First-principles data

zirconium molybdenum oxide Zr<sub>2</sub>MoO<sub>6</sub> in P-1, No. 2, for T = 600 K; r²SCAN+U; phonon frequency below which 50% of the heat is carried 99 cm⁻¹; phonon frequency below which 90% of the heat is carried 263 cm⁻¹
Mn2ZrSnO6 in R3, at 600 K; r²SCAN+U; intragrain lattice thermal conductivity along a for a grain size of 100 nm 2.8 W m-1 K-1; intragranular κ<sub>lat</sub> along the b axis (grain size 100 nm) 2.8 W m-1 K-1; lattice thermal conductivity κ<sub>L</sub> of an individual 100 nm crystallite along the c axis 2.7 W m-1 K-1